In_Hf near the a-HfO$_{2}$/a-In$_{3}$GaZn$_{2}$O$_{8}$ interface, 0.0 Å into the amorphous In3GaZn2O8 from interface 1, at a site bonded to 6 O
functional: DFT-HSE06
remark: one site in one model
net spin moment (charge state +1): 0.00 μB
length of the In atom's shortest bond, to O (charge state +1): 2.070 Å
intrinsic atomic orbital (IAO) charge of the In atom (charge state +1): 1.16 e

InN (P63mc) with Si on 2.78% of the In sites (8.9×10²⁰ cm⁻³), periodic array of neutral dopants, at the undoped r2SCAN lattice, no spin-orbit coupling
functional: HSE06 on r2SCAN geometries
remark: this method missed its lab check
optical effective mass along c (undoped host with as many electrons in rigid bands): 0.361 m_e
optical effective mass perpendicular to c (undoped host with as many electrons in rigid bands): 0.396 m_e

Cu diffusion along the (10-11)[1-210] symmetric tilt grain boundary in hcp Ru
functional: DFT-r2SCAN
remark: this method missed its lab check
energy of the substitutional Cu above the most stable state of Cu there: 0.00 eV
energy of the pair of substitutional Cu and a vacancy on Ru sites above the most stable state of Cu there: 1.98 eV

Cu-Pd compound CuPd (space group Pm$\bar{3}$m, #221), (110) facet, 16.9 Å slab, relaxed in the 1×1 cell, cut between atomic planes 2.11 Å apart, with Cu and Pd outermost on both sides, for the Pd atom 2.09 Å below the outermost atom
functional: DFT-r2SCAN
outward displacement from the bulk site: 0.00 Å
lateral displacement from the bulk site: 0.00 Å
Bader charge: -0.23 e
shortest Pd-Cu distance: 2.563 Å

Al(dmap)(CH3)2 adsorbed on Al/Ni-terminated NiAl(110) precovered with 2.4 dmap per nm², 1.64 nm² cell, dmap: 1-dimethylamino-2-propoxide
functional: rev-vdW-DF2
remark: this method missed its lab check on clean surfaces; the layer has a lower arrangement that the search missed; it binds differently on the clean surface
change in adsorption energy from the clean surface (positive if weaker): 0.90 eV

wurtzite gallium nitride, In$_{Ga}$–H$_{i}$ center, net spin 1 μB at charge 0 and 0 μB at charge -1, in a metastable form at charge 0
functional: HISS
remark: one charge is never the lowest (negative U); the pair isn't bound at some charges; such values missed their lab check
vertical emission energy if radiative (electron capture at charge 0): 0.64 eV
vertical photoionization energy (electron release from charge -1): 2.68 eV
vertical emission energy if radiative (hole capture at charge -1): 1.38 eV
vertical photoionization energy (hole release from charge 0): 3.42 eV

cubic boron nitride, vanadium-for-B substitution, charge +2, atom: N with 3 B at 1.59 Å and 1 V at 1.75 Å, 1.7 Å from the defect
functional: DFT-r2SCAN
Bader charge of N (ground state): -1.81 e
change in the Bader charge of N (from the perfect crystal): 0.38 e

gaseous AlMe2(AsH3), name: (arsine)dimethylaluminium
functional: ωB97M-V//ωB97X-D3(BJ)
Al 3p share of the extra electron's orbital in the fragmented anion: 34 %
Al 3s share of the extra electron's orbital in the fragmented anion: 33 %
C 2p share of the extra electron's orbital in the fragmented anion: 10 %
H 1s share of the extra electron's orbital in the fragmented anion: 6 %
C 2s share of the extra electron's orbital in the fragmented anion: 4 %
share of the extra electron's orbital in the fragmented anion that lies outside the free atoms' occupied shells: 10 %

diamond cubic Si (space group Fd-3m), Ga on Si's site next to Pt on Si's site, charge 0, spin 1/2, about Cs symmetry, nucleus: Si with 3 Si at 2.34 to 2.36 Å and 1 Ga at 2.39 Å, 4.01 Å from the atom with the most spin
functional: DD-PBE0 on HSE06 geometries
remark: the isotropic part lacks core polarization
isotropic ²⁹Si hyperfine coupling a: -26.9 MHz
axial ²⁹Si hyperfine coupling b (A∥ = a + 2b): -5.71 MHz

a-InGaZnO$_{4}$, bare surface, band of the symmetric C-H stretch of CH3 bonded to two Zn (one mode per cell) at the reacting site after the step AlMe2* → AlMe* + Me* (earlier: AlMe3 monomer dissociates at its bond to Me), 1.2 nm² cell
functional: rev-vdW-DF2
remark: such values missed their lab check in r2SCAN+rVV10; one small patch, and a learned potential made the glass; the product may have lower forms
harmonic wavenumber: 2907 cm-1

atomic B on the Mo/Si-terminated tetragonal MoSi2(110) surface, 1.9 B atoms/nm², most stable site
functional: rev-vdW-DF2
largest displacement of a host atom: 0.23 Å
strain energy of the host lattice: 0.46 eV

gas-phase ligand exchange between SnCl$_{2}$ and SiH$_{2}$Cl$_{2}$ to form SnHCl and SiHCl$_{3}$
functional: ωB97X-D3(BJ)
Sn-H distance (new bond in the first product): 1.77 Å
Sn-H Mayer bond order (new bond in the first product): 0.96
Hirshfeld charge on the Sn in the first product: 0.39 e
Si-Cl distance (new bond in the second product): 2.03 Å
Si-Cl Mayer bond order (new bond in the second product): 1.22
Hirshfeld charge on the Si in the second product: 0.35 e

B4 zinc oxide, N$_{O}$–Li$_{i}$ center, charge 0, Cs symmetry, local vibrational mode: the highest of 6, shared by the defect's Li and N
functional: RPBE at r2SCAN's lattice
remark: its lab check passed, but had no case like this
harmonic wavenumber: 660 cm-1

β-Si3N4(0001) with 6.0 NH2 and 6.0 NH per nm², after 6.0 exchanges per nm² of NH2 for F, one impact of a neutral 25 eV Ar atom, incident along the normal, on a line that passes 0.14 Å from H 0.7 Å above the top and 0.53 Å from N 0.2 Å below the top, slab at 0 K
functional: r2SCAN molecular dynamics
remark: not checked against measurements; the total energy wasn't well conserved; one trajectory, not a mean
kinetic energy of the reflected Ar: 4.11 eV
share of its energy that the reflected Ar keeps: 16.4 %

N_3≡Mg configuration, Mg substituting for the dangling-bond Ga, near the interface of Si$_{3}$N$_{4}$ on the polar Al$_{0.25}$Ga$_{0.75}$N faces, 0.6 Å into the Al0.25Ga0.75N from interface 1, the metal face, (0001), of Al0.25Ga0.75N against Si3N4
functional: DFT-HSE06
remark: one site in one model; the defect moves or rebonds away from this site; this method missed its lab check
transition level above valence band of Al0.25Ga0.75N (0/-2): 3.40 eV

monoclinic hafnia (space group P2$_{1}$/c, #14), Pd$_{Hf}$, charge +1, spin 1/2, about C1 symmetry, nucleus: O with 3 Hf at 2.04 to 2.18 Å, 2.72 Å from the atom with the most spin
functional: DFT-HSE06
net p spin on the atom (in its PAW sphere): 0.047 electrons